First-principles data

Crystal & Space group & Functional & ρ$_{calc}$ [g/cm³] & Decomposition energy (negative if stable) [meV/atom] & E$_{coh}$ [eV per atom] \\
\hline
AcTaO$_{4}$ & P2/c & r2SCAN+rVV10 & 8.95 & 38 & 7.47 \\